Formula	Case	Method	Remark	Conduction-band offset from the electrode Fermi level (P away from the interface) [eV]	Φn (P pointing toward the interface) [eV]	EF − EV at the interface that the polarisation points away from [eV]	Hole barrier height for polarization directed toward the interface [eV]
orthorhombic (Pca2_1) Hf₀.₅Zr₀.₅O₂(111) ferroelectric capacitor with Ru(0001) electrodes at zero bias	6 cation planes thick, ordered alloy, hcp Ru strained to fit the film, abrupt single-domain model, polarization counted from cubic fluorite, with 1/4 O removed for each outermost cation at its top interface, polarized toward the top interface	HSE06 band edges on the r2SCAN+rVV10 line-up	this method missed its lab check	2.22	2.29	3.52	3.45